DFT results

HSE06 run on MoCo3NiSi7 [Pmm2] finished: theoretical band gap = 0.00 eV
AM05 run on CrPSiO [Pmc2_1], spins 90° spiral finished: theoretical band gap = 0.00 eV
HSE06 run on Cd2AlNS2 [Cmc21], on the lattice of Zn2AlNS2 finished: theoretical band gap = 3.21 eV
HSE06 run on Ag3AlS4 [Amm2] finished: theoretical band gap = 0.00 eV
HSE06 run on NaBaVF6 [P312] finished: theoretical band gap = 3.72 eV
HSE06 run on tetragonal PdS, +1.2% uniaxial strain along [100] finished: theoretical band gap = 0.86 eV; vs expt.: unstrained PdS (P42/m): band gap 1.6 eV
HSE06 run on Mo2Re2S3Te5 [P3m1] finished: theoretical band gap = 0.00 eV
HSE06 run on HfZrS2Se2 [P3m1] finished: theoretical band gap = 1.34 eV
HSE06 run on CsSrBr3 [P4/mbm] finished: theoretical band gap = 5.54 eV
HSE06 run on GaB2As3 [P6_3mc], -0.5% biaxial strain in the (0001) plane finished: theoretical band gap = 0.53 eV
r2SCAN run on MnCoSi [Cm] (remark: not the ground state; doubtful) finished: theoretical band gap = 0.00 eV
HSE06 run on SiSb4Se7 [P-3m1] finished: theoretical band gap = 0.31 eV
HSE06 run on Ta3Nb3W4Mo4 [Cmmm] finished: theoretical band gap = 0.00 eV
r2SCAN run on Sn2SSeTe2 [C2], C2 order with 50% unlike pairs finished: theoretical band gap = 0.78 eV
vdW-DF-cx run on Y2Ni3InGe4 [P-4m2] finished: theoretical band gap = 0.00 eV
r2SCAN run on Cs2SrSe2O8 [R-3m] finished: theoretical band gap = 4.71 eV
PBEsol run on TaV2Ge2 [P4/mbm], +1% uniaxial strain along [100] finished: theoretical band gap = 0.00 eV
PBE0-1/3 run on CSe [Pnma] finished: theoretical band gap = 5.61 eV
GW (G0W0@r2SCAN) run on Te2SeSO8 [Cm], +1% uniaxial strain along [010], other dimensions held finished: theoretical band gap = 4.51 eV
LAK run on Ga2Al3BAs6 [Cm] finished: theoretical band gap = 1.08 eV
PBEsol run on In3Al2N2As3 [R3m], -1.2% biaxial strain in the (0001) plane finished: theoretical band gap = 0.00 eV
HSE06+D3 run on Mo2W2S7Te [P3m1] finished: theoretical band gap = 0.96 eV
r2SCAN+D4 run on CO2 [P4_2/mnm], at 2 GPa finished: theoretical band gap = 7.21 eV
HSE06+D3 run on CuC2N3 [Cmcm] finished: theoretical band gap = 3.93 eV